Formula  Space group  Case  Theory  Result  experimental value
cubic perovskite BaPbO$_3$  -  -  r²SCAN+rVV10  theoretical density 8.34 g cm⁻³; formation energy ΔE$_{cp}$ relative to the most competing phases 19 meV/atom; cohesive energy per atom 4.75 eV per atom; density of states at the Fermi level 0.09 per eV per atom  density 8.3 g/cm³ (perovskite)
Sr5Cu2O8  I4/mmm  -  DFT (r2SCAN)  theoretical density 5.43 g cm⁻³; formation energy ΔE$_{cp}$ relative to the most competing phases 36 meV/atom; cohesive energy per atom 4.90 eV per atom  -
TmBi2O4Br  P4/mmm  -  DFT (r2SCAN)  theoretical density 8.86 g cm⁻³; formation energy ΔE$_{cp}$ relative to the most competing phases -56 meV/atom  -
Sc$_8$As$_4$S$_3$  No. 12  -  DFT (r2SCAN)  theoretical density 4.15 g cm⁻³; formation energy ΔE$_{cp}$ relative to the most competing phases 39 meV/atom; cohesive energy per atom 5.18 eV per atom; density of states at the Fermi level 0.47 per eV per atom  -
VWSe4  P-6m2  -  DFT (r2SCAN)  theoretical density 7.03 g cm⁻³; formation energy ΔE$_{cp}$ relative to the most competing phases 5 meV/atom; cohesive energy per atom 4.52 eV per atom  -
DyBiTe$_3$  No. 160  -  HSE06+D3  theoretical density 7.85 g cm⁻³; formation energy ΔE$_{cp}$ relative to the most competing phases 46 meV/atom  -
GdPdIn  No. 189  -  DFT (r2SCAN)  theoretical density 9.44 g cm⁻³; formation energy ΔE$_{cp}$ relative to the most competing phases -44 meV/atom; cohesive energy per atom 4.37 eV per atom; density of states at the Fermi level 0.54 per eV per atom  -
MnPtO$_4$  No. 14  -  DFT (r2SCAN)  theoretical density 8.74 g cm⁻³; formation energy ΔE$_{cp}$ relative to the most competing phases 7 meV/atom; cohesive energy per atom 4.69 eV per atom  -
Ba$_2$Ni$_2$Ga  No. 166  -  vdW-DF-cx  theoretical density 5.42 g cm⁻³; formation energy ΔE$_{cp}$ relative to the most competing phases 2 meV/atom; density of states at the Fermi level 0.95 per eV per atom  -
LaCu$_5$Si$_3$  No. 63  -  DFT (PBEsol)  theoretical density 6.72 g cm⁻³; formation energy ΔE$_{cp}$ relative to the most competing phases 57 meV/atom; density of states at the Fermi level 0.38 per eV per atom  -
Sc$_4$Te$_5$  No. 87  -  r²SCAN+rVV10  theoretical density 5.53 g cm⁻³; formation energy ΔE$_{cp}$ relative to the most competing phases 42 meV/atom; cohesive energy per atom 4.67 eV per atom; density of states at the Fermi level 0.48 per eV per atom  -
Sr$_3$Ni$_4$Ge$_4$  No. 71  -  DFT (r2SCAN)  theoretical density 6.02 g cm⁻³; formation energy ΔE$_{cp}$ relative to the most competing phases 58 meV/atom; cohesive energy per atom 4.07 eV per atom; density of states at the Fermi level 0.55 per eV per atom  -
LiSrSb  No. 62  -  DFT (r2SCAN)  theoretical density 4.35 g cm⁻³; formation energy ΔE$_{cp}$ relative to the most competing phases -79 meV/atom; cohesive energy per atom 3.11 eV per atom  -
CdSc2O4  Fd-3m  -  r²SCAN+rVV10  theoretical density 4.90 g cm⁻³; formation energy ΔE$_{cp}$ relative to the most competing phases 11 meV/atom; cohesive energy per atom 6.18 eV per atom  -
BaPd(SeO3)2  C2/c  -  r²SCAN+rVV10  theoretical density 4.92 g cm⁻³; formation energy ΔE$_{cp}$ relative to the most competing phases 14 meV/atom; cohesive energy per atom 4.32 eV per atom  -
MgRu2Si  Cmcm  -  DFT (r2SCAN)  theoretical density 7.46 g cm⁻³; formation energy ΔE$_{cp}$ relative to the most competing phases 21 meV/atom; cohesive energy per atom 5.15 eV per atom; density of states at the Fermi level 0.38 per eV per atom  -
Ba$_2$PdZn  No. 160  -  r²SCAN+rVV10  theoretical density 5.00 g cm⁻³; cohesive energy per atom 3.07 eV per atom  -
Ta$_4$N$_5$  No. 87  -  DFT (r2SCAN)  theoretical density 13.12 g cm⁻³; formation energy ΔE$_{cp}$ relative to the most competing phases 52 meV/atom; cohesive energy per atom 7.47 eV per atom; density of states at the Fermi level 0.16 per eV per atom  -
Zr2N2S  P63/mmc  -  r²SCAN+rVV10  theoretical density 5.56 g cm⁻³; formation energy ΔE$_{cp}$ relative to the most competing phases -187 meV/atom; cohesive energy per atom 6.97 eV per atom  -
TiV$_3$O$_9$  No. 9  -  r²SCAN+U  theoretical density 2.85 g cm⁻³; formation energy ΔE$_{cp}$ relative to the most competing phases 46 meV/atom  -
Sc$_6$As$_2$S  No. 12  -  DFT (r2SCAN)  theoretical density 4.10 g cm⁻³; formation energy ΔE$_{cp}$ relative to the most competing phases 3 meV/atom; cohesive energy per atom 4.86 eV per atom; density of states at the Fermi level 0.61 per eV per atom  -
AgSn$_2$As$_3$  No. 44  spin polarisation off  r²SCAN+rVV10  theoretical density 5.76 g cm⁻³; cohesive energy per atom 3.24 eV per atom; density of states at the Fermi level 0.09 per eV per atom  -
CdAu2GeTe2S2  C2  -  r²SCAN+rVV10  theoretical density 7.16 g cm⁻³; formation energy ΔE$_{cp}$ relative to the most competing phases 131 meV/atom; cohesive energy per atom 3.18 eV per atom  -
Ba2PbOsO6  C2/m  -  DFT (r2SCAN)  theoretical density 8.02 g cm⁻³; formation energy ΔE$_{cp}$ relative to the most competing phases 49 meV/atom; cohesive energy per atom 5.21 eV per atom; density of states at the Fermi level 0.37 per eV per atom  -